Calculated properties

ordered Ba₀.₇₅Sr₀.₂₅O in Pmmm by r²SCAN -> calculated min. direct gap 2.48 eV